Computed values

Calculations on aqueous [Zn(C2H3O2)3(H2O)3]⁻ (octahedral, singlet, ligand bound by 3 carboxyl O; ligand, in any protonation state: acetate) with ωB97M-V/SMD//B3LYP-D4 with no outer waters yield an E_HOMO of -9.989 eV, an E_LUMO (possibly a diffuse state) of 0.790 eV, a solvation energy from a continuum solvent model of -248.6 kJ mol⁻¹ and a dipole moment about the center of mass of 1.87 D.
With ωB97M-V/SMD//B3LYP-D4 with no outer waters, we obtain for [Hf(C₆H₅O)(OH)₅]²⁻ in aqueous solution (octahedral, singlet, ligand bound by 1 phenolic O; ligand, in any protonation state: phenolate) an E_HOMO of -7.992 eV, an E_LUMO (possibly a diffuse state) of 0.913 eV, a solvation energy from a continuum solvent model of -858.2 kJ mol⁻¹ and a dipole moment about the center of mass of 7.27 D.
With ωB97M-V/SMD//B3LYP-D4 with no outer waters, we obtain for aqueous [Pd(CH2N5)(OH)(H2O)2] (square planar, singlet, ligand bound by 1 ring N; ligand, in any protonation state: 5-aminotetrazolate) an E_HOMO of -8.687 eV, an E_LUMO (possibly a diffuse state) of 0.224 eV, a solvation energy from a continuum solvent model of -147.1 kJ mol⁻¹ and an electric dipole moment (μ) of 15.00 D.
Calculations on aqueous-phase [VF₂(OH)(H₂O)₃] (octahedral, triplet) with ωB97M-V/SMD//B3LYP-D4 with no outer waters yield an E_HOMO of -8.843 eV, an E_LUMO (possibly a diffuse state) of 0.576 eV, a solvation energy from a continuum solvent model of -164.3 kJ mol⁻¹ and an electric dipole moment (μ) of 9.50 D.
Calculations on the dication [TiO(C₂H₄O₂)₂(H₂O)₃]²⁺ in water (distorted octahedral, singlet, ligand bound by 2 carboxyl O, protonated at carboxyl O ×2; ligand, in any protonation state: acetate) with ωB97M-V/SMD//B3LYP-D4 with no outer waters yield an E_HOMO of -11.769 eV, an E_LUMO (possibly a diffuse state) of -0.449 eV, a solvation energy from a continuum solvent model of -883.6 kJ mol⁻¹ and a dipole moment about the center of mass of 14.87 D.